First-principles data

| formula | space group | system | theory | result |
|---|---|---|---|---|
| Ge5Pt4Si | #44 | - | DFT-r2SCAN | mass density 8.943 g cm⁻³; mean nearest-neighbor separation 2.376 angstrom; unit cell dimension a 3.763 angstrom; b 4.167 angstrom; lattice parameter c 27.74 angstrom; average of the 4 shortest interatomic distances from the Pt site 2.426 angstrom |
| CdMgTe4Zn2 | #156 | - | DFT-PBE | formation energy per atom -0.54 eV atom⁻¹ |
| LiZnC12 | P6/mmm | +1.6% biaxial strain in the (11-20) plane, other dimensions held | DFT-PBE | calculated E_g 0.00 eV |
| perovskite F3KZn | #221 | -1.5% uniaxial deformation along [001] | DFT-PBEsol | m_e* 0.44 m0 |